## tetragonal BaAgPO₄ (I4̄, No. 82)
B3LYP results
calculated energy band gap: 4.46 eV

## tetragonal Pd₅Hg (P4/mmm, No. 123)
r2SCAN+rVV10 results
calculated energy band gap: 0.00 eV

## rhombohedral SrSnTi₂O₆ (R3, No. 146), at 4 GPa
hybrid DFT (HSE06) results
calculated energy band gap: 3.01 eV

## Al5As4Sb (I-4)
DFT-LDA results
calculated energy band gap: 1.28 eV